When pyrite-type zinc dioxide (temperature: 300) is calculated with r2SCAN, the lattice thermal conductivity along c at 300 K by the Boltzmann equation in r2SCAN is 12.83 W/(m K).
When Al2Be2CSeS2 (P-4m2, No. 115) (temperature: 300) is calculated with r2SCAN, the lattice thermal conductivity along c at 300 K by the Boltzmann equation in r2SCAN is 34.32 W/(m K) and the rise in the lattice thermal conductivity in r2SCAN at 300 K with one isotope of each element is 16.2 %.
When WNdN3 (Pna21, No. 33) (temperature: 300) is calculated with r2SCAN, the lattice thermal conductivity along c at 300 K by the Boltzmann equation in r2SCAN is 5.73 W/(m K).
When zinc blende Ge0.5Si0.5 (temperature: 300) is calculated with r2SCAN, the lattice thermal conductivity along c at 300 K by the Boltzmann equation in r2SCAN is 136.61 W/(m K) and the rise in the lattice thermal conductivity in r2SCAN at 300 K with one isotope of each element is 50.8 %.
When PdPt4S5 (P42/mmc) (temperature: 300) is calculated with r2SCAN, the lattice thermal conductivity along c at 300 K by the Boltzmann equation in r2SCAN is 27.44 W/(m K).
We ran r2SCAN on Ga3Hg2Cu3Ge4Te16 (P-4, No. 81) (temperature: 300) and found that its lattice thermal conductivity along c at 300 K by the Boltzmann equation in r2SCAN is 1.64 W/(m K).
When SnInNaP2 (R3m, No. 160) (temperature: 300) is calculated with r2SCAN+rVV10, the lattice thermal conductivity along c at 300 K by the Boltzmann equation in r2SCAN is 1.88 W/(m K).
We ran r2SCAN+rVV10 on Tl2Pb2ZrTe5 (P41) (temperature: 300) and found that its lattice thermal conductivity along c at 300 K by the Boltzmann equation in r2SCAN is 0.75 W/(m K).
We ran r2SCAN+rVV10 on ZnCdHg2S4 (P-42m, No. 111) (temperature: 300) and found that its lattice thermal conductivity along c at 300 K by the Boltzmann equation in r2SCAN is 0.73 W/(m K).
We ran r2SCAN on ZnMg2O3 (Immm, No. 71) (temperature: 300) and found that its lattice thermal conductivity along c at 300 K by the Boltzmann equation in r2SCAN is 16.36 W/(m K).
We ran r2SCAN on CoAl(BO3)2 (R32) (temperature: 300, grain: 20) and found that its lattice thermal conductivity along c at 300 K by the Boltzmann equation in r2SCAN is 34.93 W/(m K).
We ran r2SCAN on Lu2ScGa3O9 (P63cm) (temperature: 300) and found that its lattice thermal conductivity along c at 300 K by the Boltzmann equation in r2SCAN is 14.22 W/(m K).
When Cu2BeGeSe4 (I-4) (temperature: 300) is calculated with r2SCAN, the lattice thermal conductivity along c at 300 K by the Boltzmann equation in r2SCAN is 8.04 W/(m K).
When Sn8Hg (Pmm2, No. 25) (temperature: 300) is calculated with r2SCAN+rVV10, the lattice thermal conductivity along c at 300 K by the Boltzmann equation in r2SCAN is 1.51 W/(m K).
When ordered Ga0.25Al0.75As (P-43m, No. 215) (temperature: 300) is calculated with r2SCAN, the lattice thermal conductivity along c at 300 K by the Boltzmann equation in r2SCAN is 48.58 W/(m K).
We ran r2SCAN+rVV10 on PdTl2As2Se5 (C2/c, No. 15) (temperature: 300) and found that its lattice thermal conductivity along c at 300 K by the Boltzmann equation in r2SCAN is 0.61 W/(m K).